At the MACE-MPA-0 (machine-learned potential) level, nitrogen substituting for germanium in Si4Ge3C (space group P-43m, #215) (site fraction 1/12) shows a substitution energy of -0.17 eV.
According to SevenNet-0+D3(BJ) (machine-learned potential), Ca substituting for Rb in RbBr (space group Immm) (under +3% of biaxial strain in the (110) plane, 1 in 16) has a substitution energy of -0.90 eV.
At the PBE+D3(BJ) level, bismuth substituting for tellurium in W2Se3Te (space group P3m1, #156) (site fraction 1/4) shows a substitution energy of 1.46 eV.
At the PET-OMAD-S (machine-learned potential) level, P substituting for Se in a sheet of WSe2 (1 in 24) shows a substitution energy of 0.77 eV.